DFT results

SevenNet-l3i5 (machine-learned potential) predicts that B2O6SnV in R-3 (-0.8% uniaxial strain parallel to [0001]) has a mean atomic volume of 11.0 Å3/atom.

vdW-DF predicts that Ag2CdS2 in P21/c has a mean atomic volume of 22.7 Å3/atom.